clean (110) surface of tungsten, reaction Ru(acac)3 → C15H20O6Ru* + H* (by C-H scission; Ru(acac)3 = tris(acetylacetonato)ruthenium), A = 1.48 nm², P = 10 Pa
functional: transition-state theory on optB88-vdW//r²SCAN+rVV10
remark: r2SCAN+rVV10 missed its lab check on sticking probabilities; a lower path may exist; assumes that the H is carried off; crowded by its periodic images; the adsorbed molecule has a nearly broken bond
log10(r_net / s⁻¹) per site at 150 °C, competing reactions neglected: -5.7
log10(r_net / s⁻¹) per site at 250 °C, competing reactions neglected: -1.9
log10(r_net / s⁻¹) per site at 350 °C, competing reactions neglected: 0.8
log10(r_net / s⁻¹) per site at 450 °C, competing reactions neglected: 2.7

clean (111) surface of copper, reaction HfCp(OMe)3 → C8H13HfO3* + H* (by C-H scission; HfCp(OMe)3 = (cyclopentadienyl)trimethoxohafnium), A = 0.88 nm², P = 10 Pa
functional: transition-state theory on optB88-vdW//r²SCAN+rVV10
remark: r2SCAN+rVV10 missed its lab check on sticking probabilities; assumes that the H is carried off; crowded by its periodic images
log10(r_net / s⁻¹) per site at 150 °C, competing reactions neglected: -5.7
log10(r_net / s⁻¹) per site at 250 °C, competing reactions neglected: -5.3
log10(r_net / s⁻¹) per site at 350 °C, competing reactions neglected: -5.0
log10(r_net / s⁻¹) per site at 450 °C, competing reactions neglected: -4.7